Simulation summary

Crystal	System	Functional	Remark	Net spin on the atom (in its Voronoi cell) [electrons]
silicon (Si)	Mn substitutional (Mn_Si), charge -1, spin 2, about Cs symmetry, nucleus: Si with 3 Si at 2.32 to 2.36 Å and 1 Mn at 2.43 Å, 2.43 Å from the atom with the most spin, mean of 2 alike	r2SCAN on HSE06 geometries	may be spin-contaminated	-0.023
4H-silicon carbide	Cr on the Si site (Cr_Si), 4H polytype, charge -2, spin 2, on the quasi-cubic site of Si, about C3v symmetry, nucleus: Cr with 4 C at 2.05 to 2.07 Å, part of the defect and with the most spin	r2SCAN on HSE06 geometries	-	3.236